First-principles data

Within SG4, CaHg2 (Imma, #74) is found to have a DOS near E_F (about ±0.2 eV) of 0.477 states/eV per atom.

HfTi2AlB (P4/mmm, #123) was studied in DFT (r2SCAN), where its volume equals 17 Å³ per atom.

ordered Mg0.5Zn0.5 (Cmmm, #65) was studied in DFT-LDA, where its DOS near E_F (about ±0.4 eV) equals 0.316 states/eV per atom, its direction-averaged Drude plasma frequency equals 7.980 eV and its product of resistivity and electron mean free path, averaged over directions equals 9.207 10⁻¹⁶ Ω m².

Within DFT (PBEsol), Cu3Al5 (P-6m2) is found to have a volume of 14 Å³ per atom.

FeB-type MnB (Pnma) (+2% biaxial strain in the (100) plane) was studied in DFT (r2SCAN), where its lowest ω_opt(Γ) (< 0 if imaginary) equals 242.6 cm^-1.

Within DFT (PBEsol), NbMnCoGa (F-43m) is found to have a volume of 13 Å³ per atom.

Within MS1, MnFe2Si3 (Cmmm, #65) is found to have a calculated E_gap of 0.0 eV.

HfZrTiN3 (P3m1) was studied in DFT (PBEsol) (remark: without LO-TO splitting), where its highest Γ-point phonon frequency equals 559 cm^-1.

Ta2TiSiC4 (P3m1, #156) was studied in vdW-DF3-opt1, where its volume equals 13 Å³ per atom.

Ba2TlTaO6 (Fm-3m, #225) (under uniaxial strain of +1.6% in the [001] direction) was studied in PET-OMat-S (machine-learned potential), where its volume equals 16 Å³ per atom.

Ca2Pt3Ag (R-3m, #166) (in the unit cell of Ca2Pt3Cu) was studied in optB86b-vdW, where its DOS near E_F (about ±0.2 eV) equals 0.566 states/eV per atom.

Within vdW-DF2, ordered In0.5Ga0.5Ni (P4/mmm, #123) is found to have a DOS near E_F (about ±0.2 eV) of 0.511 states/eV per atom, a Fermi velocity averaged over the Fermi surface of 5.805 10⁵ m/s, a Hill shear modulus of 22.42 GPa, an E_Hill of 61.88 GPa, an elastic modulus C11 of 111.9 GPa and an elastic modulus C12 of 81.90 GPa.